First-principles data

IrRhCu2 (P3m1) / PBEsol / ρ 13.67 g cm⁻³ / avg. NN distance rNN 2.568 angstrom / unit-cell parameter a 2.647 angstrom / c-axis lattice parameter 8.449 angstrom / Cu-site bond distance averaged over the first neighbor shell 2.589 angstrom
γ-titanium aluminide / PET-OMAD-S (machine-learned potential) (remark: without LO-TO splitting) / ω_max(Γ) 304 cm^-1